Computed values

Task: estimate the DFT-r2SCAN result for Cu substituted at the Pd position in non-crystalline Pd<sub>80</sub>Si<sub>20</sub> (mean across local environments, one per site) (remark: this method missed its lab check; a learned potential made the glass; some hops differ from the host atom's; sites were chosen for an easy hop of the host's atom).
Answer: relative activation energy for vacancy hopping vs Pd (barrier difference less binding) 0.01 eV